Computed values

AgNbS3 in Cmcm by r2SCAN -> elastic constant (C11) 177 GPa, elastic constant (C12) 39.4 GPa, elastic constant (C13) 48.2 GPa, elastic constant (C22) 110 GPa, elastic constant (C23) 72.7 GPa, elastic constant (C33) 232 GPa
Ti3Ni2Pd2P4 in Pm by r2SCAN -> electrons per atom (filled shells, P 3p) 3.8, band centre from the Fermi level (filled shells, P 3p) -4.67 eV
LaAu2ZnGe in I-4m2 by r2SCAN -> permittivity at 633 nm (ε1) -6.2, permittivity at 633 nm (ε2) 22
ZrAu2Zn in Fm-3m by r2SCAN -> shear modulus 21.4 GPa, Young's modulus 61.3 GPa, Poisson ratio 0.43, density 12.9 g/cm³, hydrostatic bulk modulus 146 GPa, universal anisotropy index 3.8